1. MoF3 (R-3c): DFT-PBEsol (remark: not the ground state) net moment 0.75 μB/atom
2. Ba2IrZnO6 (Fm-3m, No. 225), under biaxial strain of +2% in the (001) plane: DFT-r2SCAN (remark: not the ground state) net moment 0.30 μB/atom
3. Fe3Pt6MnNi2 (C2/m, No. 12): HISS (remark: not the ground state; doubtful: it relaxed to a cell whose proportions differ from the given one's by over 8%) net moment 1.57 μB/atom
4. cubic Ni4N: DFT-HSE06 (remark: doubtful: the cells may be in different spin or electronic states, so their differences needn't come from the stated change) net moment 0.53 μB/atom
5. NaMnCl3 (R-3, No. 148), under biaxial strain of -3% in the (11-20) plane: DFT-r2SCAN net moment 1.00 μB/atom
6. GdCo2Ge2 (I4/mmm, No. 139): PBEsol+SOC (remark: not the ground state) net moment 1.41 μB/atom
7. MnAlO3 (R-3, No. 148): SOGGA (remark: not the ground state) net moment 0.80 μB/atom
8. LiRuF6 (P312, No. 149): SCAN net moment 0.38 μB/atom
9. Sr6AlFeO2 (Fm-3m, No. 225), -1.5% uniaxial strain parallel to [111]: WC net moment 0.19 μB/atom
10. Nb2V2Au3 (P3m1, No. 156): mTASK (remark: not the ground state; doubtful) net moment 0.56 μB/atom
11. CoNi2Ga (P4/mmm, No. 123): WC net moment 0.49 μB/atom
12. NaFeO6Br (P312): DFT-PBEsol net moment 0.22 μB/atom
13. Ti2Co (I4/mmm, No. 139), P = 8 GPa: rev-vdW-DF2 net moment 0.04 μB/atom
14. Mn10PbSi (C2/m): BLYP net moment 2.73 μB/atom
15. Sr2Cr2OTe2F2 (I4/mmm, No. 139), P = 12 GPa: DFT-r2SCAN net moment 0.89 μB/atom
16. Fe6ZnGe (P4/mmm, No. 123): DFT-PBEsol net moment 1.72 μB/atom
17. RuCoPbO6 (P312, No. 149), P = 8 GPa: DFT (LDA) net moment 0.00 μB/atom
18. Cu2NiSiO4 (P2/m, No. 10): LAK net moment 0.25 μB/atom
19. CoPt4 (I4/mmm, No. 139): DFT-r2SCAN net moment 0.67 μB/atom
20. SrInFeF6 (P3m1, No. 156): r²SCAN+rVV10 net moment 0.56 μB/atom
21. Ni2Al (Fd-3m, No. 227), at the lattice parameters of Ni2In: optB88-vdW net moment 0.00 μB/atom
22. ZrCuSiAs-type CeCuOSe, at the lattice parameters of CeCuOTe: DFT-PBEsol net moment 0.25 μB/atom
23. Nb5Fe (P4/mmm, No. 123): DFT-PBEsol net moment 0.07 μB/atom
24. Ba2IrNiO6 (Fm-3m, No. 225): vdW-DF-C09 net moment 0.49 μB/atom
25. MnFe2Co3 (P4/mmm): HSE03 net moment 2.39 μB/atom
26. CuAl2-type Fe2B, P = 8 GPa: v2-sregTM net moment 1.34 μB/atom; vs experimental value: Fe2B (I4/mcm) at ambient pressure: saturation moment per atom = 1.27 μB (extrapolated to 0 K)
27. cubic perovskite BaCrO3 (Pm-3m, No. 221): DFT-PBEsol (remark: not the ground state) net moment 0.40 μB/atom
28. Fe3N2 (I4/mmm, No. 139), +0.75% uniaxial strain parallel to [100]: rev-vdW-DF2 (remark: not the ground state) net moment 0.00 μB/atom
29. alpha-Sr2VO4 (I4/mmm, No. 139), under biaxial strain of +2% in the (001) plane: DFT-r2SCAN net moment 0.14 μB/atom
30. Ba2FeTaO6 (Fm-3m, No. 225): r²SCAN+rVV10 (remark: not the ground state) net moment 0.50 μB/atom
31. MoNiRu (P-6m2, No. 187), at the lattice parameters of MoNiCu: DFT-r2SCAN net moment 0.26 μB/atom
32. CoBi2O6 (P-31m, No. 162): r²SCAN+rVV10 net moment 0.34 μB/atom